First-principles data

| formula | space group | case | functional | d_NN(Ta–P) at q = +2 [Å] | off-centre displacement of the Ta atom at charge +2 [Å] | d_NN(Ta–P) at q = 0 [Å] | off-centre displacement of the Ta atom at charge 0 [Å] |
|---|---|---|---|---|---|---|---|
| GaAl3P4 | P-43m | Ta-on-Al substitution (Ta_Al), an ordered alloy | DD-RSH-CAM | 2.40 | 0.01 | 2.44 | 0.01 |